| compound | symmetry | case | method | remark | result |
|---|---|---|---|---|---|
| gaseous SiCl3(NHiPr) | - | - | PBE0-D3(BJ) | - | permanent dipole moment 2.78 D; ε_HOMO -7.57 eV; calculated HOMO-LUMO energy gap 7.15 eV; zero-point correction 306.3 kJ mol⁻¹; S°_298 442 J/(mol K); harmonic frequency of the strongest IR band 584 cm⁻¹ |
| otherwise H-passivated 4H-SiC(000-1) | - | reaction SiH2Cl2(g) → SiHCl2* + H* (dissociative adsorption) at two neighbouring top atoms (bare C and bare C), 0.98 nm² slab cell | RPBE//r2SCAN+rVV10 | r2SCAN+rVV10 missed its lab check on barriers; a spin crossing wasn't calculated; its electronic state is in doubt | activation energy from the adsorbed state 0.08 eV; TS energy vs. separated reactants 0.25 eV; activation energy of the reverse reaction 3.74 eV; overall activation energy, largest rise from any state to a later one 0.25 eV |
| the reaction Ta(N(CH3)2)(NH3)* → Ta(N(CH3)2)(NH2)* + H* on N-terminated ε-TaN(10-11) | - | - | rev-vdW-DF2 | - | stretched N-H bond length in the TS geometry (bond breaking) 1.40 Å; transition-state imaginary-mode wavenumber with immobile slab atoms, sign dropped 1293 cm⁻¹; Bader charge on the adsorbate in the transition state (net) 0.61 e; ZPE correction to the forward barrier -0.19 eV |
| HfZrO4 | Pc | N on O's site next to a vacancy of O, polar orthorhombic phase, Hf and Zr in alternate (001) planes, charge +1, on the O site with 2 Hf at 2.04 to 2.13 Å and 1 Zr at 2.17 Å and the O site with 2 Hf at 2.13 to 2.25 Å and 2 Zr at 2.13 to 2.26 Å | r²SCAN | - | Bader charge of one Hf atom 1.9 Å from the defect center 2.55 e; Bader charge of one Zr atom 2.0 Å from the defect center 2.58 e; Bader charge of one O atom 2.5 Å from the defect center -1.34 e; average net Bader charge of 2 oxygen atoms at a distance of 2.7 Å from the defect centre -1.33 e; Bader charge of one Hf atom 2.7 Å from the defect center 2.63 e; Bader charge of one O atom 2.8 Å from the defect center -1.33 e |
| wurtzite AlN co-doped with Ca (16.7% of cation sites) and Ti (16.7% of cation sites) | - | (0001) film, ε_xx = ε_yy = +1%, single SQS cell (Al32Ca8Ti8N48) | LDA | the same calculation in r2SCAN+rVV10 missed its lab check | ordinary component of the high-frequency dielectric tensor, E ⊥ c 5.64; ion-clamped dielectric constant parallel to c 5.89 |
| NH2/H-terminated Si(100)-(2×1) (one of each per dimer, all NH2 on the same side of the dimer row) | - | band of the symmetric N-H stretch of NH2 bonded to Si (2 modes per cell) at the reacting site after the step N-H* + HfCl4 → N-HfCl3* + HCl, lateral cell size 1.2 nm² | rev-vdW-DF2 | not checked against measurements; the product may have lower forms | IR band intensity per simulation cell (electric field along the surface normal) 4.9 km/mol |
| gas-phase ion-pair dissociation e⁻ + MoCl2Br → MoClBr⁺ + Cl⁻ + e⁻ | - | - | CCSD(T)//ωB97X-D3(BJ) | not checked against measurements | thermochemical onset at 0 K 8.91 eV |
| m-HfO2 | - | Hf-site Si (Si(Hf)), overall spin moment 1 μB when the defect charge is -1, 0 μB when it is -2 | HSE06 | such energies were too low in their lab check | vertical excitation energy from the defect level to the CBM, initial charge state -2 1.97 eV |